DFT results

ZrCuAl2 (space group R-3m); PBEsol, at 300 K with vibrations; V(300 K) from PBEsol including phonons: 15.97 Å³/atom
cubic EuRhH₃ (space group Pm3̄m); PBEsol, at 300 K with vibrations; V(300 K) from PBEsol including phonons: 10.29 Å³/atom
Cs4SrCl6 (space group R-3c); PBEsol, at 300 K with vibrations; V(300 K) from PBEsol including phonons: 38.69 Å³/atom